DFT results

Formula, System, Method, Remark, Result
amorphous-phase InGaZnO4, "Ga atom (bonded to 4 O; 3.63 Å from the defect) at an O vacancy (charge 0; the missing O was bonded to 1 In and 3 Zn; nearest metals Zn at 1.6 Å, In at 1.7 Å, Zn at 1.8 Å, Zn at 2.8 Å and Zn at 3.3 Å)", HSE06 on r2SCAN geometries, such values missed their lab check; a learned potential made the glass; includes a lasting rearrangement of the glass, quadrupole coupling C_Q of ⁷¹Ga 13.9 MHz
amorphous ternary oxide containing gallium and zinc in a mole ratio of 5 to 1, "Ga atom (with a share of the trapped electrons; neighbours O at 1.94, 2.00 and 2.02 Å; nearest metal Zn at 2.40 Å; 3.71 Å from the defect) at interstitial H (charge -1; as a hydroxyl; nearest metals Ga at 2.4 Å, Ga at 2.6 Å, Ga at 2.6 Å, Ga at 2.8 Å and Zn at 2.8 Å)", DFT (r2SCAN), "such values missed their lab check; a learned potential made the glass; it may ionize in a larger cell; metals trap two of the electrons, and in HSE06 such forms are almost never as stable as charge +1; includes a lasting rearrangement of the glass", quadrupole coupling C_Q of ⁷¹Ga 38.2 MHz; field-gradient asymmetry η 0.21